According to scalar-relativistic MP2, a single gas-phase pair of neutral Cl and Ti atoms (lowest state found, E(AB) − E(A) − E(B)) (remark: not checked against measurements) has an interaction potential at an internuclear distance of 2 Å of -3.703 eV.
At the r2SCAN + T-matrix and Boltzmann transport level, Hf on the B site in cubic boron monoarsenide in #216 (1×10²⁰ cm⁻³ defects in the +1 charge state, Hf displaced from the lattice site on relaxation, without phonon–carrier scattering) (remark: this method missed its lab check on dopants that give free carriers) shows an average phonon-defect scattering rate at 1.5 THz due to the mass difference only of 1.7 ns⁻¹, an average phonon-defect scattering rate at 2 THz due to the mass difference only of 8.4 ns⁻¹, an average phonon-defect scattering rate at 3 THz due to the mass difference only of 220 ns⁻¹, an average phonon-defect scattering rate at 4 THz due to the mass difference only of 97 ns⁻¹, an average phonon-defect scattering rate at 6 THz due to the mass difference only of 41 ns⁻¹ and an average phonon-defect scattering rate at 8 THz due to the mass difference only of 65 ns⁻¹.
According to r2SCAN+rVV10, a surface Si atom (bonded to 3 Si, and to Br and Ti of the adsorbate; 0.6 Å below the adsorbate-free surface's top heavy atom; one of 2 alike) beside reacted TiBr4 (split into Br3Ti (on Si) and Br (on Si)) on bare Si(100) in the p(2×2) buckled-dimer reconstruction (surface concentration Γ = 0.85 nm⁻²) (remark: other products may be lower) has a min. Si-Si bond distance of 2.32 Å, a longest Si–Si bond of 2.40 Å, a silicon–bromine bond distance to the adsorbate of 2.37 Å and a silicon–titanium bond distance to the adsorbate of 3.10 Å.
According to DFT (PBEsol), tetragonal ZrO2:Sc,Nb (P42/nmc, 6.25% Sc and 6.25% Nb relative to all cations) (fully relaxed, single Zr28Sc2Nb2O64 SQS) (remark: not checked against measurements) has a mean optical dielectric constant of 5.63.
At the ωB97X-D3(BJ) level, the protonolysis reaction TiF4 + HN(CH3)2 → Ti(N(CH3)2)F3 + HF in the gas phase shows an entropy of activation at 298 K and 1 bar (singlet pathway, from separated reactants) of -150.1 J/(mol K) and a ZPE correction to the singlet barrier height measured from the isolated reactants of -2.6 kJ/mol.
At the r2SCAN+rVV10 level, the etch step (*O)3SiH + HCl(g) → (*O)2SiHCl + *OH (HCl breaking the Si-O back bond) on SiO2(101) surface in the α-cristobalite phase with a silanol number of 4.9 OH/nm² (single silanols) (supercell cross-section 1.63 nm²) (remark: this method missed its lab check on barriers) shows an E(TS) − E(adsorbed reactants) of 1.51 eV, a barrier height relative to the separated reactants of 1.01 eV and a reverse barrier height of 0.40 eV.
At the PBEsol (partly with r2SCAN force constants) + T-matrix and Boltzmann transport level, B on Zn's site in wurtzite ZnO in P63mc (charge +1, no free-carrier scattering, 1e20 defects/cm³, averaged over directions) (remark: the same calculation in r2SCAN missed its lab check on dopants that give free carriers; the defect's scattering is probably a little low) shows a drop in κ_lat at T = 300 K of 25 % and an additional thermal resistivity at 300 K of 7.3 m K/kW.
According to DD-RSH-CAM, interstitial P in beta-trisilicon tetranitride (remark: a lower state may be missing; the carriers may be the host's own; a charge may not be stable; this method missed its lab check) has a trap level E_t − E_v (+2/+3) of 0.43 eV and a trap depth E_c − E_t (+2/+3) of 6.45 eV.